Q: What does rev-vdW-DF2 give for Sb2STe2 (P2/m, #10) (-2% uniaxial strain parallel to [010])?
A: The strong optical absorption onset E_onset at 10 μm⁻¹ is 0.803 eV, the optical reflectivity at a wavelength of 589 nm is 70.21 %, the optical constant n at 589 nm is 4.299, the optical constant k at λ = 589 nm is 5.444, the optical constant n at 193 nm is 1.284 and the optical constant k at λ = 193 nm is 1.440.

Q: What does N12-SX give for BaZrTiO5 (C2/c, #15)?
A: The strong optical absorption onset E_onset at 10 μm⁻¹ is 5.827 eV, the optical reflectivity at a wavelength of 589 nm is 10.56 %, the optical constant n at 589 nm is 1.963, the optical constant k at λ = 589 nm is 0.000, the optical constant n at 193 nm is 2.713 and the optical constant k at λ = 193 nm is 0.784.

Measurements on unstrained TeO2 (P41212) find a refractive index of 2.26 (at 633 nm).
Task: estimate the LAK result for α-tellurium dioxide (biaxially strained by +2% in the (001) plane).
Answer: strong optical absorption onset E_onset at 10 μm⁻¹ 3.887 eV, optical reflectivity at a wavelength of 589 nm 15.51 %, optical constant n at 589 nm 2.300, optical constant k at λ = 589 nm 0.000, optical constant n at 193 nm 1.895 and optical constant k at λ = 193 nm 1.391

Task: estimate the r2SCAN result for Nb2S5 (Pnma, #62).
Answer: strong optical absorption onset E_onset at 10 μm⁻¹ 1.684 eV, optical reflectivity at a wavelength of 589 nm 44.98 %, optical constant n at 589 nm 4.296, optical constant k at λ = 589 nm 1.785, optical constant n at 193 nm 1.623 and optical constant k at λ = 193 nm 1.733

Q: What does HSE06 give for Ga4PAsSb2 (Amm2, #38) (pressure: 1 GPa)?
A: The strong optical absorption onset E_onset at 10 μm⁻¹ is 2.193 eV, the optical reflectivity at a wavelength of 589 nm is 34.86 %, the optical constant n at 589 nm is 3.846, the optical constant k at λ = 589 nm is 0.365, the optical constant n at 193 nm is 1.432 and the optical constant k at λ = 193 nm is 2.731.

Task: estimate the mBJ result for Mg2Ta2O7 (C2/m, #12) (uniaxial ε_[100] = -1.5%, ε⊥ = 0).
Answer: strong optical absorption onset E_onset at 10 μm⁻¹ 5.835 eV, optical reflectivity at a wavelength of 589 nm 7.905 %, optical constant n at 589 nm 1.782, optical constant k at λ = 589 nm 0.000, optical constant n at 193 nm 2.208 and optical constant k at λ = 193 nm 0.528

Task: estimate the vdW-DF-cx result for Cu2AlBS4 (C2, #5).
Answer: strong optical absorption onset E_onset at 10 μm⁻¹ 2.908 eV, optical reflectivity at a wavelength of 589 nm 26.38 %, optical constant n at 589 nm 3.111, optical constant k at λ = 589 nm 0.013, optical constant n at 193 nm 2.964 and optical constant k at λ = 193 nm 1.547

Task: estimate the r²SCAN+D3(BJ) result for AgH4WNO4 (I-4, #82).
Answer: strong optical absorption onset E_onset at 10 μm⁻¹ 4.756 eV, optical reflectivity at a wavelength of 589 nm 8.964 %, optical constant n at 589 nm 1.855, optical constant k at λ = 589 nm 0.000, optical constant n at 193 nm 2.189 and optical constant k at λ = 193 nm 0.704